According to DFT-HSE06, a Zn–vacancy defect pair (ZnGa–VO) in monoclinic gallium oxide (charge 0, spin 1/2, on the O site with 3 Ga at a mean 1.91 Å and the Ga site with 6 O at a mean 2.00 Å, about C1 symmetry, nucleus: Zn with 5 O at 1.96 to 2.16 Å, part of the defect, 3.38 Å from the atom with the most spin) (remark: this charge is never the stable one; the isotropic part lacks core polarization) has a ⁶⁷Zn HFC tensor eigenvalue of least magnitude of 8.32 MHz, an intermediate-magnitude principal value of the ⁶⁷Zn hyperfine tensor of 8.73 MHz and a ⁶⁷Zn HFC tensor eigenvalue of greatest magnitude of 14.7 MHz. At the DFT-HSE06 level, a substitutional Ni impurity at the Zn site (NiZn) in B4 zinc oxide (charge 0, spin 1, about Cs symmetry, nucleus: Zn with 4 O at 1.97 to 1.98 Å, 3.28 Å from the atom with the most spin, mean of 2 alike) (remark: rough, as it's sensitive to the k-mesh; the isotropic part lacks core polarization) shows a ⁶⁷Zn HFC tensor eigenvalue of least magnitude of -0.70 MHz, an intermediate-magnitude principal value of the ⁶⁷Zn hyperfine tensor of -1.07 MHz and a ⁶⁷Zn HFC tensor eigenvalue of greatest magnitude of -1.10 MHz. At the DFT-HSE06 level, an oxygen divacancy (VO–VO) in IGZO (InGaZnO4) (P2/m, No. 10) (Ga and Zn ordered in rows, charge +1, spin 1/2, on the O site with 3 In and 1 Zn at a mean 2.12 Å and the O site with 3 In and 1 Zn at a mean 2.12 Å, about C2h symmetry, nucleus: Zn with 4 O at 1.93 to 2.17 Å, 3.75 Å from the atom with the most spin, mean of 2 alike) (remark: this charge is never the stable one; the isotropic part lacks core polarization) shows a ⁶⁷Zn HFC tensor eigenvalue of least magnitude of 14.9 MHz, an intermediate-magnitude principal value of the ⁶⁷Zn hyperfine tensor of 15.1 MHz and a ⁶⁷Zn HFC tensor eigenvalue of greatest magnitude of 21.3 MHz. At the DFT-HSE06 level, a S–Zn defect pair (SSi–ZnSi) in silicon-I (charge +1, spin 1/2, about Cs symmetry, nucleus: Zn with 3 Si at 2.34 to 2.41 Å and 1 S at 2.59 Å, part of the defect, 2.41 Å from the atom with the most spin) (remark: probably depends on the cell's size; the isotropic part lacks core polarization) shows a ⁶⁷Zn HFC tensor eigenvalue of least magnitude of -2.79 MHz, an intermediate-magnitude principal value of the ⁶⁷Zn hyperfine tensor of -32.1 MHz and a ⁶⁷Zn HFC tensor eigenvalue of greatest magnitude of -35.2 MHz.